PbZrO3 (I4/mcm)
functional: GGA-PBE
calculated band gap: 2.18 eV

Ni₂FeMn (Pmmm)
functional: GGA-PBEsol
longest distance from Mn to its first shell of neighbours: 2.500 Å

Sn₂GeSi (Pm)
functional: LDA
volume: 27.2 Å³ per atom

HfZrSn2Te8, sheet
functional: rSCAN
density of states within about 0.2 eV of the Fermi level: 0.269 states/eV per atom

Mo3C2P (R32), +1% biaxial strain in the (0001) plane
functional: GGA-PBE
calculated band gap: 0.00 eV

BaSrMg4 (P63mc)
functional: PET-OMat-S (machine-learned potential)
bulk modulus: 23 GPa

PtK₂SeS (Pmmm), -2.4% biaxial strain in the (001) plane
functional: LDA
lowest optical phonon at the zone centre (negative if imaginary): 39.09 cm⁻¹

TiMg₂SiO₆ (R3)
functional: GGA-PBE
volume: 9.7 Å³ per atom

AlBN2 (P-4m2)
functional: RPBE+D3
calculated smallest direct gap: 3.126 eV

ZnCdS₂ (P3m1), -3% biaxial strain in the (0001) plane
functional: GGA-PBE
remark: doubtful
static dielectric constant: 9.6

NiCoRu₂Si₈ (C2/m), +2% biaxial strain in the (001) plane, other dimensions held
functional: GGA-PBE
calculated band gap: 0.00 eV

Nb₄Zr₂C₃N₃ (P3m1)
functional: MACE-MPA-0 (machine-learned potential)
remark: without LO-TO splitting
highest zone-center phonon frequency: 628 cm⁻¹

InGa2Sb3 (P3m1)
functional: PET-OMat-S+D3(BJ) (machine-learned potential)
lowest optical phonon at the zone centre (negative if imaginary): 28.88 cm⁻¹

MgSnTa2O8 (Amm2), +1% biaxial strain in the (010) plane
functional: AM05
calculated band gap: 2.31 eV

Sn₄TaS₁₀ (P3̄m1)
functional: rVV10
calculated band gap: 0.00 eV

Sn₂C₃Si₃ (P3m1)
functional: r²SCAN
density of states within about 0.2 eV of the Fermi level: 0.202 states/eV per atom

MoW₂Si₆ (C222), +3% biaxial strain in the (001) plane, other dimensions held
functional: PET-OMAD-S (machine-learned potential)
remark: without LO-TO splitting
highest zone-center phonon frequency: 389 cm⁻¹

Al₃Ga₃N₅As (Cm), +2% biaxial strain in the (010) plane
functional: PET-OMat-S (machine-learned potential)
energy relative to the unstrained cell: 8.892 meV/atom
mean in-plane stress, positive in tension: 5.521 GPa

ZrTi4N5 (I4/m), +2.4% uniaxial strain along [100]
functional: GGA-PBE
density of states within about 0.2 eV of the Fermi level: 0.450 states/eV per atom
energy relative to the unstrained cell: 7.824 meV/atom
uniaxial stress, positive in tension: 10.06 GPa

GeSi₃C₄ (P3m1)
functional: HSE06@PBE
calculated smallest direct gap: 4.367 eV

AlNb₂N₃ (C2/m)
functional: GGA-PBEsol
formation energy: -1.19 eV per atom

Nb₃WS₈ (P6̄m2), +1% biaxial strain in the (0001) plane
functional: PBE+D3(BJ)
calculated band gap: 0.00 eV

AlGa₃P₄ (Cm), -2% biaxial strain in the (010) plane
functional: SevenNet-0 (machine-learned potential)
volume: 20.4 Å³ per atom

CdI2-type hafnium disulfide, -2% biaxial strain in the (0001) plane
functional: LDA
energy relative to the unstrained cell: 10.22 meV/atom
mean in-plane stress, positive in tension: -3.857 GPa